{"formula": "tetragonal Ru2Ir9Co", "sg": "P4/mmm", "case": "at 1.5 GPa", "xc": "BLYP", "net magnetic moment μ [μB/atom]": 0.06}